| Compound | Theory | Br z-coordinate relative to the top atoms of the clean slab (positive towards vacuum) [angstrom] | Displacement Δr of Br from its nominal lattice site [angstrom] | Br–Co nearest-neighbour distance [angstrom] | Br Bader charge [e] | Change in the slab's magnetic moment [μB] | Δr_max (host atoms) [angstrom] |
|---|---|---|---|---|---|---|---|
| Br in place of one Co atom 1.9 Å below the ferromagnetic Co(0001) surface | rev-vdW-DF2 | -2.02 | 0.08 | 2.48 | -0.40 | -1.4 | 0.20 |